compound & case & functional & remark & binding-energy shift of the Si 2p photoemission line from its mean position in the defect-free Si interior [eV] \\
\hline
nitrided SiO$_{2}$ film on the Si(001) substrate & Si atom (bonded to 1 F at 1.60 Å and 3 Si at 2.34 to 2.40 Å; bonded to the added F; 1.4 Å into the Si from the interface) at a Si dangling bond (backed by three Si) with added F (charge 0; 0.6 Å into the Si from the interface) in a stack & HSE06 ΔSCF & atoms' shifts narrowly missed their lab check; one small model of the interface; the frozen core made Si's shifts 12% too large in test molecules & 1.12 \\